First-principles data

Calculations on B substituting for C (site 7 of 7) in Hf2Ta4NbC7 (I4mm) (7.14% B) with DFT-LDA yield a density of electronic states g(E) within roughly 0.4 eV on either side of the Fermi level of 0.294 states/eV per atom.

With HSE06 hybrid DFT, we obtain for a Rh_{Co} center in delafossite PdCoO2 (R-3m, no. 166) (1 in 7) a density of electronic states g(E) within roughly 0.4 eV on either side of the Fermi level of 0.088 states/eV per atom.

Calculations on Mo2WPt6Cu3 (Cmmm, no. 65) with rev-vdW-DF2 yield a density of electronic states g(E) within roughly 0.4 eV on either side of the Fermi level of 0.562 states/eV per atom.

With HSE06 hybrid DFT, we obtain for MnGaIn (Amm2) a density of electronic states g(E) within roughly 0.4 eV on either side of the Fermi level of 0.358 states/eV per atom, a degree of spin polarisation around EF of -16.08 % and a max. atomic spin moment ms of 4.111 μB.

Calculations on In substituting for Bi in Ti6ZnBi (Pm-3) (1 in 4) with r2SCAN meta-GGA yield a density of electronic states g(E) within roughly 0.4 eV on either side of the Fermi level of 1.298 states/eV per atom.

With r2SCAN meta-GGA, we obtain for a Si_{Pd} center in B2 PdCu (Pm-3m, no. 221) (1 in 16) a density of electronic states g(E) within roughly 0.4 eV on either side of the Fermi level of 0.500 states/eV per atom.

Calculations on a neutral Y_{Sc} center in YScAgCu (P4mm, no. 99) (32-atom cell) with HSE06 hybrid DFT yield a density of electronic states g(E) within roughly 0.4 eV on either side of the Fermi level of 0.558 states/eV per atom.

With N12-SX, we obtain for an As_{Mo} center in molybdenum diphosphide (MoP2) (Cmc2_1, no. 36) (25% As) a density of electronic states g(E) within roughly 0.4 eV on either side of the Fermi level of 0.210 states/eV per atom.

With DFT (PBEsol), we obtain for a neutral V_{In} center (site 4 of 4) in In4Ga2P3Sb3 (P1, no. 1) (36-atom cell) a density of electronic states g(E) within roughly 0.4 eV on either side of the Fermi level of 0.236 states/eV per atom.

With TASK, we obtain for VPd12 (Im-3, no. 204) a density of electronic states g(E) within roughly 0.4 eV on either side of the Fermi level of 1.165 states/eV per atom.

With HSE06 hybrid DFT, we obtain for Ba substituting for Mg (12-fold site) in Mg2Si (Pnma) (1 in 16) a density of electronic states g(E) within roughly 0.4 eV on either side of the Fermi level of 0.229 states/eV per atom.

With HISS, we obtain for YZr2Zn9 (R-3m) a density of electronic states g(E) within roughly 0.4 eV on either side of the Fermi level of 0.500 states/eV per atom.

Calculations on a neutral Sc_{i} center in Sc6NiGa2 (P-62m, no. 189) (27-atom cell) with DFT (PBEsol) yield a density of electronic states g(E) within roughly 0.4 eV on either side of the Fermi level of 1.142 states/eV per atom, a net spin magnetic moment per cell of 0.000 μB and a max. atomic spin moment ms of 0.000 μB.

With DFT (PBEsol), we obtain for Pd3In2Sb (Cmcm, no. 63) a density of electronic states g(E) within roughly 0.4 eV on either side of the Fermi level of 0.431 states/eV per atom.

Calculations on a neutral B_{i} center in Ta4CuTe4Se4 (I-4m2, no. 119) (26-atom cell) with r2SCAN meta-GGA yield a density of electronic states g(E) within roughly 0.4 eV on either side of the Fermi level of 0.356 states/eV per atom.

With SCAN+rVV10, we obtain for Ba4SrB3N6 (Im-3m) a density of electronic states g(E) within roughly 0.4 eV on either side of the Fermi level of 0.459 states/eV per atom.